DFT results

[r2SCAN+rVV10 with HSE06 band edges] orthorhombic Si₂N₂O(110)/cubic HfO₂(110) interface: ΔEv (film relative to the substrate) = 1.10 eV, ΔEc (film relative to the substrate) = 2.32 eV